Calculated properties

Within r²SCAN+D4, the (11-20) facet of rhombohedral ordered InP0.75As0.25 (space group R3m) (8.4 Å film) is found to have an IP of 5.38 eV. Within r2SCAN, the (001) facet of monoclinic Ti2Nb2C3 (space group C2/m) (10.5 Å film) is found to have a work function Φ of 3.40 eV. The (10-10) facet of trigonal MgZn2O3 (space group P-3m1) (10.4 Å film) was studied in HSE12, where its EA equals 4.47 eV. Within mTASK, a free-standing 2D crystal of 4H-cadmium bromide (4 layers) is found to have an IP of 7.87 eV. rhombohedral GaAlO3 (space group R3c) was studied in r2SCAN, where its mean atomic volume equals 9.1 Å³/atom. Within r2SCAN, tetragonal Zr2TiGa2 (space group P4/mbm) is found to have a magnetic moment per atom of 0.44 μB per atom. The (110) facet of cubic niobium monoxide (space group Pm-3m) (6.9 Å film) was studied in CHGNet 0.3.0 (machine-learned potential), where its E_surf equals 1.48 J m-2. Within r2SCAN, the Nb_{Ti} defect in cubic Ti2Ir6B (space group Fm-3m) (1 in 8) is found to have a cell length a of 7.909 Å, an average distance from the impurity site to the 12 nearest atoms of 2.799 Å and a lattice volume change on a per-atom basis of 0.420 %. hexagonal FeGa2Al6 (space group P-62m) was studied in PBEsol, where its magnetic moment per atom equals 0.04 μB per atom. Within LDA, Ti2Pd3In (space group P-3m1) is found to have a density of states within about 0.4 eV of the Fermi energy of 0.985 states/eV per atom. The (110) facet of tetragonal PdAuIn2 (space group P4/mmm) (4.7 Å film) was studied in r2SCAN, where its nearest-neighbor distance averaged over all atoms equals 2.800 Å, its extent of the slab's atomic coordinates along the surface normal equals 2.677 Å and its closest atom–atom distance equals 2.769 Å. Within BEEF-vdW, the v_{P}× defect in cubic BaZn3P3 (space group Pm-3n) (28-atom cell, from the pure elements) (remark: doubtful: it includes the strain energy of another functional's geometry) is found to have an E_f of 0.89 eV. The v_{Mo}× defect in cubic Mo6IrCu (space group Pm-3) (32-atom cell, from the pure elements) was studied in HSE06 (remark: doubtful: it includes the strain energy of another functional's geometry), where its E_f equals 2.51 eV. The v_{Se}× defect (site 2 of 5) in monoclinic ordered CdSe0.875Te0.125 (space group Pm) (32-atom cell, from the pure elements) was studied in r²SCAN+SOC (remark: doubtful: it includes the strain energy of another functional's geometry), where its E_f equals 3.24 eV. The Se_{Sb} defect in orthorhombic ordered In0.5Ga0.5As0.5Sb0.5 (space group P222_1) (1 in 8) was studied in SevenNet-0 (machine-learned potential), where its energy of substitution equals -0.78 eV. Within PET-OMat-S (machine-learned potential), the Ge_{Se}× defect (site 3 of 3) in monoclinic ordered Sn0.4Ge0.6S0.4Se0.6 (space group Cm) (30-atom cell, from the pure elements) is found to have an E_f of 1.54 eV. The Li_{i}× defect in trigonal TlGeVCl6 (space group P312) (27-atom cell, from the pure elements) was studied in r2SCAN, where its E_f equals -2.68 eV. The Si_{Rh}× defect (5-fold site) in hexagonal MgRh6Si4 (space group P-6m2) (33-atom cell) was studied in PBEsol, where its density of states within about 0.4 eV of the Fermi energy equals 0.342 states/eV per atom. Within SCAN+rVV10, the Pt_{Co} defect (site 6 of 7) in trigonal Ir5Rh2Co7 (space group P3m1) (4.76% Pt) is found to have a density of states within about 0.4 eV of the Fermi energy of 0.964 states/eV per atom, a spin polarization ratio near the Fermi energy of -21.23 %, a total spin magnetic moment of the cell of 45.9 Bohr magnetons and a maximum spin magnetic moment on a single atom of 2.136 Bohr magnetons. CaCr2Se4 (space group P2/m) was studied in B3PW91, where its calculated largest energy gap near the Fermi level equals 1.420 eV, its calculated energy separation between the highest filled and lowest empty states equals 1.420 eV and its maximum spin magnetic moment on a single atom equals 3.162 Bohr magnetons. The Ba_{Sr} defect in orthorhombic distrontium cuprate (space group Immm) (1 in 10) was studied in HSE06, where its energy of substitution equals 0.52 eV. Within AM05, the Sc_{Ti} defect in L12 TiRh3 (1 in 8) is found to have a density of states within about 0.4 eV of the Fermi energy of 0.929 states/eV per atom. V3Mo8 (space group C2/m) was studied in r2SCAN, where its ΔEf equals -0.11 eV/atom. Within HSE06, the B_{i}× defect in tetragonal RuRh2Al3 (space group P4/mmm) (24-atom cell) is found to have a density of states within about 0.4 eV of the Fermi energy of 0.158 states/eV per atom. Within r2SCAN, the Ta_{W}× defect (next to 3 Mo, 4 Ta and 1 W) in trigonal Ta3W4Mo2 (space group P-3m1) (36-atom cell) is found to have a density of states within about 0.4 eV of the Fermi energy of 0.529 states/eV per atom. hexagonal ordered Na0.25Li0.75BC (space group P-6m2) was studied in PBEsol, where its C33 equals 204.9 GPa, its C44 equals 36.66 GPa, its maximum zone-centre phonon frequency ω_max of the modelled cell equals 1154 cm^-1, its alloy formation enthalpy from the P-6m2 parent compounds NaBC and LiBC equals 31.89 meV/atom and its VRH Poisson's ratio equals 0.202. The (111) surface of Cs2CeCl6 (space group Fm-3m) (18.3 Å film) was studied in r2SCAN, where its IP equals 7.34 eV. The Sn_{Fe} defect in B20 iron monosilicide (1 in 16) was studied in r²SCAN+rVV10 (remark: doubtful: the cell isn't fully relaxed), where its total spin magnetic moment of the cell equals 10.53 Bohr magnetons and its maximum spin magnetic moment on a single atom equals 1.582 Bohr magnetons. Within HSE06, monoclinic ordered In0.4Al0.6Sb (space group Cm) is found to have a calculated largest energy gap near the Fermi level of 1.241 eV and a calculated energy separation between the highest filled and lowest empty states of 1.241 eV. Ga5P2AsSb2 (space group Imm2) was studied in HSE06, where its cell length a equals 4.085 Å, its unit-cell parameter b equals 4.085 Å, its c-axis lattice parameter equals 28.90 Å, its ρ equals 5.021 g/cm^3, its nearest-neighbor distance averaged over all atoms equals 2.469 Å and its closest atom–atom distance equals 2.423 Å. Within LDA, the v_{Y}× defect (site 1 of 2) in monoclinic Y6InTe5 (space group C2/m) (36-atom cell, from the pure elements) (remark: doubtful: it includes the strain energy of another functional's geometry) is found to have an E_f of 1.66 eV. Within r2SCAN, the As_{Ge} defect in cubic Cr3Ge (space group Pm-3n) (1 in 8) is found to have a density of states within about 0.4 eV of the Fermi energy of 0.732 states/eV per atom.